Computed values

When a surface Ga atom (bonded to 4 O, and to N of the adsorbate; 0.9 Å below the adsorbate-free surface's top heavy atom) beside the adsorbed product of the step O-W(NtBu)2(NMe2)* + H2O → O-W(NtBu)2(OH)* + HNMe2 (earlier: W(NtBu)2(NMe2)2 binds at O-H and loses NMe2 as HNMe2) on InGaZnO$_{4}$ (amorphous, 6.9 surface OH per nm²) (coverage 0.86 per nm²) is calculated with PBEsol ΔSCF on r2SCAN+rVV10 geometries (remark: its lab check passed, but had no case like this; one small patch, and a learned potential made the glass; the surface is metastable, as it has a lower form; its calibration, in a metal, may not carry over; the product may have lower forms), the Ga 2p3/2 core-level binding energy (CLBE, from the surface's pre-adsorption vacuum level, aligned to one measured peak) is 1121.57 eV. We ran HSE06 ΔSCF on r2SCAN+rVV10 geometries on a surface Ga atom (bonded to 3 As, and to N of the adsorbate; 0.1 Å above the adsorbate-free surface's top heavy atom) beside the adsorbed product of the step SiH3(NiPr2) → SiH3* + NiPr2* on bare GaAs (110) substrate (coverage 0.74 per nm²) (remark: its lab check passed, but had no case like this; its calibration, in a metal, may not carry over; the product may have lower forms) and found that its Ga 2p3/2 core-level binding energy (CLBE, from the surface's pre-adsorption vacuum level, aligned to one measured peak) is 1121.64 eV. We ran HSE06 ΔSCF on r2SCAN+rVV10 geometries on a surface Ga atom (bonded to 3 N, and to C of the adsorbate; 0.2 Å above the adsorbate-free surface's top heavy atom) beside reacted AlMe2Cl (split into CH3AlCl (on Ga and N) and CH3 (on Ga)) on bare GaN (10-10) substrate (coverage 1.01 per nm²) (remark: its lab check passed, but had no case like this; its calibration, in a metal, may not carry over; other products may be lower) and found that its Ga 2p3/2 core-level binding energy (CLBE, from the surface's pre-adsorption vacuum level, aligned to one measured peak) is 1121.54 eV.